Within isotropic Eliashberg theory in PBEsol, Nb2Ti3C3N2 [R-3m] is found to have a Tc (isotropic Migdal–Eliashberg) of 6.7 K. Within Eliashberg theory (on r²SCAN's linear response, with PBEsol's spin-orbit correction), Hf6InSb [Pm-3] (spin-orbit: if heavy) is found to have a Tc (isotropic Migdal–Eliashberg) of 4.6 K, a superconducting transition temperature from anisotropic Eliashberg theory in r2SCAN, including any correction for spin-orbit coupling of 5.0 K, an electron-phonon coupling constant of 0.88, a logarithmic moment ω_log of the Eliashberg spectral function at the r2SCAN level, after any spin-orbit correction of 9.0 meV, a Sommerfeld coefficient γ (r2SCAN, SOC-corrected where applicable) of 36.72 mJ/(mol K²) and a clean-limit London penetration depth (r2SCAN, with any spin-orbit correction) of 75 nm. LaBi2 [C2/m] was studied in isotropic Eliashberg theory in PBEsol, where its Tc (isotropic Migdal–Eliashberg) equals 0.1 K. Within isotropic Eliashberg theory in r²SCAN, ordered YSe0.75S0.25 [I4/mmm] (spin-orbit: if heavy) is found to have a Tc (isotropic Migdal–Eliashberg) of 6.7 K. As measured, NbB2 (P6/mmm) has a superconducting temperature of 0.62 K (conflicting reports). NbB2 [I41/amd] (spin-orbit: if heavy) was studied in isotropic Eliashberg theory in r²SCAN, where its Tc (isotropic Migdal–Eliashberg) equals 9.3 K. Within isotropic Eliashberg theory in r²SCAN, ZrNb7 [Im-3m] is found to have a Tc (isotropic Migdal–Eliashberg) of 19.0 K. Within Eliashberg theory (on r²SCAN's linear response, with PBEsol's spin-orbit correction), Sn2NbTa5 [P-4m2] (spin-orbit: if heavy) is found to have a Tc (isotropic Migdal–Eliashberg) of 14.1 K, a superconducting transition temperature from anisotropic Eliashberg theory in r2SCAN, including any correction for spin-orbit coupling of 14.1 K, an electron-phonon coupling constant of 1.64, a logarithmic moment ω_log of the Eliashberg spectral function at the r2SCAN level, after any spin-orbit correction of 9.6 meV, a Sommerfeld coefficient γ (r2SCAN, SOC-corrected where applicable) of 56.40 mJ/(mol K²) and a clean-limit London penetration depth (r2SCAN, with any spin-orbit correction) of 94 nm. Within isotropic Eliashberg theory in r²SCAN, ZrTiN2 [R-3m] (spin-orbit: if heavy) is found to have a Tc (isotropic Migdal–Eliashberg) of 12.6 K. Measurements on MgB2 (P6/mmm) find a superconducting temperature of 39 K (maximum Tc). Within isotropic Eliashberg theory in r²SCAN, MgB2 [I41/amd] is found to have a Tc (isotropic Migdal–Eliashberg) of 0.4 K. IrV6Si [Pm-3] (spin-orbit: if heavy) was studied in Eliashberg theory (on r²SCAN's linear response, with PBEsol's spin-orbit correction), where its Tc (isotropic Migdal–Eliashberg) equals 12.2 K, its superconducting transition temperature from anisotropic Eliashberg theory in r2SCAN, including any correction for spin-orbit coupling equals 14.1 K, its electron-phonon coupling constant equals 0.85, its logarithmic moment ω_log of the Eliashberg spectral function at the r2SCAN level, after any spin-orbit correction equals 25.0 meV, its Sommerfeld coefficient γ (r2SCAN, SOC-corrected where applicable) equals 41.23 mJ/(mol K²) and its clean-limit London penetration depth (r2SCAN, with any spin-orbit correction) equals 93 nm. Within isotropic Eliashberg theory in PBEsol, La2Y [P63/mmc] is found to have a Tc (isotropic Migdal–Eliashberg) of 9.4 K. Sn2Pb3 [Cmcm] was studied in isotropic Eliashberg theory in PBEsol, where its Tc (isotropic Migdal–Eliashberg) equals 5.3 K.